Calculated properties

| Compound | System | Theory | Remark | C_Q(¹¹⁵In) [MHz] |
|---|---|---|---|---|
| amorphous In-Ga oxide (In:Ga = 2:1) | In atom (bonded to 4 O at 2.03 to 2.13 Å), defect-free, quenched sample 2 | HSE06 on r²SCAN geometries | such values missed their lab check, which had only other elements; a learned potential made the glass | -211 |